formula & space group & system & theory & remark & result & experimental value \\
\hline
CaRuSn & - & (100) thin film, about 9 Å thick (on the ordered crystal's own axes), with Sr for the outermost Ca & PBEsol & - & density of states within about 0.2 eV of the Fermi level 0.807 states/eV per atom & - \\
orthorhombic CaSiO3 & Cmcm & - & r2SCAN & - & hole mass (harmonic mean over directions) 1.130 m_e; shear modulus (Hill average) 151.0 GPa; Young's modulus (Hill average) 366.1 GPa; Poisson's ratio (Hill average) 0.212; longitudinal speed of sound in a polycrystal 10.01 km/s; transverse speed of sound in a polycrystal 6.049 km/s & CaSiO3 (wollastonite, P-1): longitudinal speed of sound = 7.48 km/s, transverse speed of sound = 4.26 km/s \\
trigonal La2Pt3NiIn2 & P3m1 & neutral antisite Ni on the Pt sublattice (next to 3 In, 4 La, 1 Ni and 3 Pt), 32-atom cell & r2SCAN+rVV10 & - & density of states within about 0.4 eV of the Fermi level 0.507 states/eV per atom & - \\
TiMo2Al2 & - & (100) thin film, about 10 Å thick (on the ordered crystal's own axes), with Co for the outermost Al & PBEsol & - & mean distance to the nearest neighbour 2.499 Å; height between the outermost atoms 8.471 Å; distance from a replaced site to the nearest atom of the rest of the film 2.364 Å & - \\
orthorhombic LaMn2B2 & Fmmm & - & r2SCAN & - & density of states within about 0.4 eV of the Fermi level 0.497 states/eV per atom; spin polarisation near the Fermi level -29.05 %; largest spin moment on one atom 2.193 μB & - \\
monoclinic ScSb3Se4Te2 & Pm & freestanding sheet, 1 layer & LDA & doubtful: it includes the strain energy of another functional's geometry & energy of formation -0.51 eV/atom & - \\
Ga2AlN2P & P3m1 & neutral N vacancy (next to 3 Al and 1 Ga), 24-atom cell, from the pure elements & PET-OMAD-S (machine-learned potential) & - & defect formation energy 4.09 eV & - \\
orthorhombic Cd2HgSSe2 & Cmc2_1 & - & PBEsol & without LO-TO splitting & top optical phonon 271 cm-1 & - \\